Simulation summary

tetragonal AlGaAs₂(112) [zincblende (110)]/tetragonal CuInSe₂(110) heterostructure, fit 2; r²SCAN+rVV10 with HSE06 band edges; valence offset (film less substrate): -0.0131 eV; conduction offset (film less substrate): 0.995 eV
tetragonal Ba₄Sb₂O(001)/tetragonal TeO₂(100) heterostructure; r²SCAN+rVV10 with HSE06 band edges; valence offset (film less substrate): 2.89 eV; conduction offset (film less substrate): -0.279 eV
trigonal CaMg₂As₂(0001)/hexagonal Na₃P(0001) heterostructure; r²SCAN+rVV10 with HSE06 band edges; valence offset (film less substrate): 0.694 eV; conduction offset (film less substrate): 1.38 eV
P-AuBr(001)/cubic BP(110) heterostructure; r²SCAN+rVV10 with HSE06 band edges; valence offset (film less substrate): 0.222 eV; conduction offset (film less substrate): 0.776 eV
Pnma Ca2Si(001) on P21/c TaON(100); r²SCAN+rVV10 with HSE06 band edges; valence offset (film less substrate): 2.02 eV; conduction offset (film less substrate): -0.383 eV
Fm-3m CaTe(100) on P63/mmc WS2(0001); r²SCAN+rVV10 with HSE06 band edges; valence offset (film less substrate): 0.708 eV; conduction offset (film less substrate): 1.23 eV
rhombohedral Ca₂AsI(0001)/cubic InP(111)A heterostructure, fit 3; r²SCAN+rVV10 with HSE06 band edges; valence offset (film less substrate): 0.984 eV; conduction offset (film less substrate): 1.71 eV
I-42d MgGeAs2(101) on C2/c Ta2O5(110); r²SCAN+rVV10 with HSE06 band edges; valence offset (film less substrate): 3.78 eV; conduction offset (film less substrate): 0.603 eV
hexagonal BaAgSb(101̄0)/cubic Mg₃NF₃(100) heterostructure; r²SCAN+rVV10 with HSE06 band edges; valence offset (film less substrate): 3.25 eV; conduction offset (film less substrate): -1.88 eV
antiperovskite Sr₃BiN(100)/orthorhombic antiperovskite Ba₃GeO(010) heterostructure, fit 2; r²SCAN+rVV10 with HSE06 band edges; valence offset (film less substrate): -0.388 eV; conduction offset (film less substrate): -0.243 eV
tetragonal K₂HgO₂(101)/tetragonal MgF₂(100) heterostructure, fit 2; r²SCAN+rVV10 with HSE06 band edges; valence offset (film less substrate): 4.47 eV; conduction offset (film less substrate): -1.87 eV
P-3m1 La2O3(01-11) on P21/c Bi2O3(010); r²SCAN+rVV10 with HSE06 band edges; valence offset (film less substrate): -0.668 eV; conduction offset (film less substrate): 1.55 eV
eulytite-type Bi₄Ge₃O₁₂(110)/rhombohedral MgTiO₃(101̄4) heterostructure; r²SCAN+rVV10 with HSE06 band edges; valence offset (film less substrate): 1.34 eV; conduction offset (film less substrate): 0.654 eV
tetragonal AuI(001)/orthorhombic PbCl₂(100) heterostructure; r²SCAN+rVV10 with HSE06 band edges; valence offset (film less substrate): 3.12 eV; conduction offset (film less substrate): 0.964 eV
orthorhombic Zn₂SnO₄(001) [spinel (100)]/defect chalcopyrite ZnIn₂Te₄(100) heterostructure; r²SCAN+rVV10 with HSE06 band edges; valence offset (film less substrate): -1.50 eV; conduction offset (film less substrate): -0.130 eV
orthorhombic BeSiN₂(010)/cubic InSb(110) heterostructure; r²SCAN+rVV10 with HSE06 band edges; valence offset (film less substrate): -2.39 eV; conduction offset (film less substrate): 4.02 eV